* monoclinic Ag₈In₂Mg(110) surface in C2/m, No. 12, film thickness 8.1 Å: DFT-LDA density of states within about 0.2 eV of the Fermi energy 0.311 states/eV per atom
* tetragonal Cu₂HfTi₃(110) surface in P4mm, No. 99, film thickness 4.2 Å: r²SCAN density of states within about 0.2 eV of the Fermi energy 1.586 states/eV per atom
* GaPdRhZn, (110)-oriented film, approximately 8 Å thick, with Al on the outermost Ga sites: r²SCAN (remark: doubtful) density of states within about 0.2 eV of the Fermi energy 0.358 states/eV per atom
* hexagonal Al₃Ti₄(0001) surface in P6₃/m, No. 176, film thickness 4.5 Å: r²SCAN density of states within about 0.2 eV of the Fermi energy 1.472 states/eV per atom
* trigonal OSc₂(112̄0) surface in P3̄m1, No. 164, film thickness 4.8 Å: HSE density of states within about 0.2 eV of the Fermi energy 0.579 states/eV per atom
* monoclinic Ca₂Cu₂Si(010) surface in C2/c, No. 15, film thickness 11.0 Å: HSE density of states within about 0.2 eV of the Fermi energy 0.308 states/eV per atom
* hexagonal MoSiV(101̄0) surface in P6̄2m, No. 189, film thickness 5.7 Å: r²SCAN density of states within about 0.2 eV of the Fermi energy 0.825 states/eV per atom
* orthorhombic AuIrLa₃ in Cmcm, No. 63: vdW-DF-cx density of states within about 0.2 eV of the Fermi energy 0.874 states/eV per atom
* In2Te in Cmcm: HSE density of states within about 0.2 eV of the Fermi energy 0.303 states/eV per atom
* orthorhombic C₂HfTa₂(010) surface in Immm, No. 71, film thickness 8.6 Å: r²SCAN density of states within about 0.2 eV of the Fermi energy 0.364 states/eV per atom
* rhombohedral AsBi₂Te(101̄0) surface in R3̄m, No. 166, film thickness 7.8 Å: HISS (remark: doubtful) density of states within about 0.2 eV of the Fermi energy 0.377 states/eV per atom
* tetragonal Co₄CuPt₅(101) surface in P4/mmm, No. 123, film thickness 10.6 Å: HSE density of states within about 0.2 eV of the Fermi energy 0.306 states/eV per atom, spin polarisation in the vicinity of the Fermi level -11.07 %, largest on-site spin moment 2.511 Bohr magnetons
* CrRaS₂, (001)-oriented film, roughly 9 angstroms thick, using the ordered phase's crystallographic axes, outermost sulfur atoms replaced by tellurium: DFT-LDA density of states within about 0.2 eV of the Fermi energy 0.202 states/eV per atom, spin polarisation in the vicinity of the Fermi level 70.24 %, largest on-site spin moment 3.358 Bohr magnetons
* tetragonal Sc₄Zr₅(101) surface in I4/mmm, No. 139, film thickness 8.1 Å: r2SCAN+D3(BJ)+SOC density of states within about 0.2 eV of the Fermi energy 1.253 states/eV per atom
* Ba2Pt2Al in R-3m: GGA-PBEsol density of states within about 0.2 eV of the Fermi energy 0.703 states/eV per atom
* trigonal Hf₂N₃V(101̄0) surface in P3̄m1, No. 164, film thickness 5.4 Å: optB88-vdW (remark: doubtful) density of states within about 0.2 eV of the Fermi energy 0.403 states/eV per atom